Simulation summary

Task: estimate the hybrid DFT (HSE06) result for orthorhombic CsAgCl<sub>2</sub>.
Answer: magnetic moment 0.00 μB/atom

Q: What does DFT (r2SCAN) give for C1 Hf2 N4 [Immm]?
A: The magnetic moment is 0.00 μB/atom.

Q: What does DFT (r2SCAN) give for HfCo3Si2 [P6/mmm]?
A: The magnetic moment is 0.00 μB/atom.

Task: estimate the r2SCAN+D4 result for Bi2HgBr4 [C2/m].
Answer: magnetic moment 0.00 μB/atom

Q: What does r2SCAN+rVV10 give for Ba1 Se4 Ta2 [Pmm2]?
A: The magnetic moment is 0.00 μB/atom.

Task: estimate the DFT (r2SCAN) result for Li5V3O8 [F222].
Answer: magnetic moment 0.12 μB/atom

Q: What does DFT (PBE) give for Hg1 Se1 [P6<sub>4</sub>22]?
A: The magnetic moment is 0.00 μB/atom.

Task: estimate the r2SCAN+U result for CdV2(P2O7)2 [P-1] (remark: the magnetic order is undecided).
Answer: magnetic moment 0.19 μB/atom

Q: What does HSEsol give for Ba1 Li2 Te2 [P-3m1]?
A: The magnetic moment is 0.00 μB/atom.

Q: What does DFT (r2SCAN) give for B4 La2 Rh5 [Fmmm]?
A: The magnetic moment is 0.00 μB/atom.

Q: What does DFT (r2SCAN) give for H6 Na2 Si1 [P-3m1]?
A: The magnetic moment is 0.00 μB/atom.

Task: estimate the DFT (r2SCAN) result for Be2GaAlO5 [C2].
Answer: magnetic moment 0.00 μB/atom

Task: estimate the r2SCAN+rVV10 result for I5 La2 Rb1 [I4/mcm].
Answer: magnetic moment 0.00 μB/atom

Q: What does r2SCAN+U give for F7 K1 Ti2 [I4/mmm]?
A: The magnetic moment is 0.00 μB/atom.

Q: What does DFT (r2SCAN) give for Ba3 N4 O1 Os1 [P6<sub>3</sub>mc]?
A: The magnetic moment is 0.00 μB/atom.

Task: estimate the DFT (r2SCAN) result for Cl4 Li4 Mn1 O1 [P-3m1].
Answer: magnetic moment 0.00 μB/atom

Q: What does r2SCAN+rVV10 give for Al1 Cs1 Te3 [P2<sub>1</sub>/c]?
A: The magnetic moment is 0.00 μB/atom.

Q: What does r2SCAN+rVV10 give for Br6 Na2 Pt1 [Fm-3m]?
A: The magnetic moment is 0.00 μB/atom.

Task: estimate the r2SCAN+rVV10 result for RbInSb2 [I-42d].
Answer: magnetic moment 0.00 μB/atom

Task: estimate the DFT (PBE) result for Sm1 Zn4 [I4/mmm] (remark: 4f moments left out).
Answer: magnetic moment 0.00 μB/atom

Q: What does r2SCAN+rVV10 give for Ta1 Te4 Ti1 [P-31m]?
A: The magnetic moment is 0.03 μB/atom.

Task: estimate the DFT (r2SCAN) result for MoCrNi2P4 [P-6m2].
Answer: magnetic moment 0.00 μB/atom

Q: What does r2SCAN+rVV10 give for alpha-SnSe [Pnma]?
A: The magnetic moment is 0.00 μB/atom.

Task: estimate the DFT (r2SCAN) result for Ni1 Pd2 Zn1 [I4/mmm].
Answer: magnetic moment 0.27 μB/atom